Calculations on the band of the umbrella of CH3 bonded to Si (3 modes per cell) at the reacting site before the step O-SiMe3* + MgCp2 → O-Mg(C5H5)* + Si(C5H5)Me3 (earlier: SiMe3(NMe2) binds at O-H and loses NMe2 as HNMe2) on α-cristobalite SiO2(101) with 4.9 single silanols per nm² (1.6 nm² cell) with r2SCAN+rVV10 (remark: not checked against measurements) yield an IR intensity per cell from the dynamic dipole normal to the surface of 18 km/mol.